amorphous oxide of In and Ga in the atomic ratio 2:1, O atom (bonded to 3 In; 2.57 Å from the defect) at interstitial H (charge -1; as a hydroxyl; nearest metals Ga at 2.4 Å, In at 2.5 Å, Ga at 2.6 Å, In at 2.6 Å and In at 2.7 Å) by HSE06 on r²SCAN geometries (remark: such values missed their lab check; a learned potential made the glass; metals trap two of the electrons, and in HSE06 such forms are almost never as stable as charge +1) => electric quadrupole coupling constant C_Q of the O-17 nucleus 4.77 MHz